Computed values

CdIn2S4 [Fd-3m]
functional: PET-OMat-S (machine-learned potential)
heat of formation: -0.61 eV atom⁻¹

TiMoN2 [P-6]
functional: PET-OMat-S (machine-learned potential)
Hill shear modulus: 136.5 GPa
modulus of elasticity (Hill average): 352.9 GPa
C11: 440.4 GPa
C12: 221.1 GPa
C13: 164.2 GPa
C33: 581.6 GPa